First-principles data

Q: What does r²SCAN give for Hf_Ti (site 2 of 3) in Ti3Ta4C7 [R3m, No. 160] (16.7% Hf substitution)?
A: The DOS within ~0.4 eV of EF is 0.272 states/eV per atom.

Q: What does r²SCAN give for a neutral C vacancy (next to 3 Nb and 1 Si) in NbSiC2 [Pmn21] (32-atom cell)?
A: The DOS within ~0.4 eV of EF is 0.388 states/eV per atom.